HSE gives rhombohedral Al1 Ga1 S3 in R3c, #161 a calculated bandgap energy of 2.58 eV.

r²SCAN gives monoclinic Ge1 Pb1 Sn1 Te3 in Cc, #9 a formation energy per atom of -0.25 eV/atom.